DFT-PBE run on ordered Ta₀.₅Nb₀.₅C [No. 187] finished: lattice parameter along the a axis = 3.721 Å, unit-cell parameter c = 13.23 Å
AM05 run on ZnSiO₃ [No. 12] (remark: doubtful) finished: mh* (harmonic average over directions) = 2.019 mₑ
DFT-PBE run on rock-salt ScN [Fm-3m], neutral H interstitial, 32-atom cell finished: largest host-atom relaxation distance = 0.128 Å
PBE+D3 run on ordered Si₁.₅Ge₀.₅C(010) surface [No. 9], 15.2 Å thick layer finished: calculated band gap Eg = 0.00 eV
MACE-MPA-0+D3(BJ) (machine-learned potential) run on MoSeTe [No. 160], 2D sheet, 3L finished: energy of cleavage = 0.62 J/m^2
DFT-r2SCAN run on ordered Si₂.₅Ge₀.₅C₂ [No. 44], B_C defect (site 1 of 2), B doping level: 25% finished: lattice parameter along the a axis = 3.119 Å, unit cell dimension b = 16.71 Å, unit-cell parameter c = 4.743 Å, average bond length at the dopant site (4 nearest neighbors) = 2.014 Å, atomic volume change ΔΩ/Ω0 = 3.705 %
rev-vdW-DF2 run on FeCoP2S6 [C2] finished: mean interlayer distance = 6.215 Å
HSE06@PBE run on brucite MgH₂O₂ [No. 164], 2D sheet, 3L finished: calculated band gap Eg = 5.06 eV
optB88-vdW run on ZrCuSiAs [P4/nmm] (remark: doubtful: it includes the strain energy of another functional's geometry) finished: ΔHf = -0.55 eV per atom
PET-OMAD-S (machine-learned potential) run on ZrSi2 [Fddd], (110) surface, 8.8 Å film finished: surface energy = 2.03 J/m^2
PET-MAD-S 1.6 (machine-learned potential) run on m-HfO₂, neutral Oᵢ defect, 24-atom supercell, Hf-rich conditions finished: defect formation enthalpy ΔHf = 7.48 eV
MACE-MPA-0 (machine-learned potential) run on NaAgO2 [C2/m], (100) surface, 5.6 Å film finished: surface energy = 0.24 J/m^2
MACE-MPA-0 (machine-learned potential) run on Li4B2O5 [C2/c] finished: volume = 9.3 Å³/atom
DFT-PBE run on beta-WB(001) surface, 6.2 Å thick layer finished: surface energy = 3.42 J/m^2
DFT-HSE06 run on Zr₂N₂ClBr [No. 160], 2D sheet, 2L (remark: doubtful) finished: IP = 7.25 eV
DFT-PBEsol run on In2GaSb3 [Pm], Ge substituting for Sb (site 2 of 6), 1 in 12 (remark: doubtful) finished: substitutional energy = 0.55 eV
SCAN run on D022-TiGa3 [I4/mmm], (100) surface, 9.5 Å film finished: workfunction = 4.50 eV
HSE06@PBE run on GaNO₄(100) surface [No. 82], 6.8 Å thick layer finished: calculated band gap Eg = 4.50 eV
DFT-PBE run on CdMnO2 [C2/m], neutral Mn vacancy, 32-atom cell finished: average outward breathing displacement of the defect's nearest neighbours = 0.232 Å, largest host-atom relaxation distance = 0.312 Å
DFT-HSE06 run on CuPt-ordered In₀.₅Ga₀.₅As, P_As defect (next to 1 Ga and 3 In), 1 in every 14 substituted finished: calculated max. energy gap near EF = 0.716 eV, calculated E_LUMO − E_HOMO = 0.716 eV [expt.: In0.5Ga0.5As (alloy): band gap = 0.8 eV (polycrystal, 100 K, direct, n = 5e16 to 2.5e18 cm-3, photoconductivity)]
DFT-PBE run on anti-CdI2-type Ti₂O finished: mean density of states in a window of roughly ±0.4 eV centred on EF = 0.430 states/eV per atom
WC run on Sc₂SeTe₂, neutral V_Te defect in a sheet, 35-site supercell finished: calculated max. energy gap near EF = 0.480 eV, calculated E_LUMO − E_HOMO = 0.000 eV
DFT-PBE run on ScInO3 [R32] finished: average electron effective mass = 0.35 mₑ
DFT-PBE run on Si₃C [No. 115], P_Si defect (next to 2 C), P doping level: 4.17% finished: mean density of states in a window of roughly ±0.4 eV centred on EF = 0.116 states/eV per atom